compound & system & theory & phonon thermal conductivity [W m⁻¹ K⁻¹] & isotopically pure κ_ph [W m⁻¹ K⁻¹] & κ_lat (grain size 100 nm) [W m⁻¹ K⁻¹] & lattice thermal diffusivity [mm²/s] & isochoric heat capacity per unit volume [MJ/(m³ K)] & anharmonic phonon line width in % of frequency (heat-capacity-weighted average) \\
\hline
paracelsian (BaAl2Si2O8) & at T = 600 K & r2SCAN meta-GGA & 2.1 & 2.1 & 1.8 & 0.86 & 2.49 & 3.1 \\